DFT results

DD-RSH-CAM predicts that Zr on Al's site in Ga3AlP4 in P-43m (an ordered alloy) (remark: this method missed its lab check) has a q_max (stable charge states) of 1 e and a lowest thermodynamically stable charge state of -1 e.

r²SCAN with HSE06 band edges gives the point defect Fᵢ in luzonite Ga₃AlAs₄ in P4̄3m, cubic (ordered phase of the alloy) (remark: a lower state may be missing) a q_max (stable charge states) of 1 e and a lowest thermodynamically stable charge state of -1 e.

r²SCAN with HSE06 band edges predicts that the point defect Ptᵢ in cubic aluminium phosphide (remark: a lower state may be missing; a charge may not be stable) has a q_max (stable charge states) of 2 e.

r²SCAN+rVV10 with HSE06 band edges predicts that the point defect K_Cd in Mg₃CdTe₄ in P4̄3m, cubic (ordered phase of the alloy) (remark: a further charge may be stable; this method missed its lab check) has a q_max (stable charge states) of 0.00 e and a lowest thermodynamically stable charge state of -1 e.

r²SCAN with HSE06 band edges predicts that the point defect Pᵢ in Zn₄SeS₃ in P4̄3m, cubic (ordered phase of the alloy) (remark: a lower state may be missing) has a q_max (stable charge states) of 3 e and a lowest thermodynamically stable charge state of -1 e.

r²SCAN with HSE06 band edges gives the point defect Tiᵢ in zircon-type hafnium orthosilicate (remark: a lower state may be missing; a further charge may be stable) a q_max (stable charge states) of 4 e and a lowest thermodynamically stable charge state of -2 e.

hybrid DFT (HSE06) predicts that interstitial Mo in rhombohedral Bi2Te3 in R-3m (remark: a lower state may be missing; a further charge may be stable; this method missed its lab check) has a q_max (stable charge states) of 3 e and a lowest thermodynamically stable charge state of 0.00 e.

r²SCAN with HSE06 band edges predicts that Ru on Al's site in GaAl3P4 in P-43m (an ordered alloy) has a q_max (stable charge states) of 1 e.

DD-RSH-CAM predicts that the point defect Oᵢ in InAl₃As₄ in P4̄3m, cubic (ordered phase of the alloy) (remark: a lower state may be missing; a charge may not be stable; a further charge may be stable; this method missed its lab check) has a q_max (stable charge states) of 2 e.

DD-RSH-CAM gives the point defect Ruᵢ in BiSbTe₃ in P2/m, monoclinic (ordered phase of the alloy) (remark: a lower state may be missing; a charge may not be stable; this method missed its lab check) a q_max (stable charge states) of 2 e.

hybrid DFT (HSE06) gives interstitial Si in InAl3P4 in P-43m (an ordered alloy) (remark: a lower state may be missing; the guest may have taken a host atom's site; a further charge may be stable; this method missed its lab check) a q_max (stable charge states) of 4 e.

hybrid DFT (HSE06) predicts that the point defect Zr_Nb in B-niobia has a q_max (stable charge states) of 1 e and a lowest thermodynamically stable charge state of -1 e.